r2SCAN+rVV10 run on silicon (111) surface with one OH bonded to every outermost atom, surface Si atom (bonded to 4 Si; 2.4 Å below the surface's top heavy atom; one of 9 alike) (remark: an idealized termination) finished: shortest Si–Si bond length = 2.34 Å, d_max(Si–Si) = 2.36 Å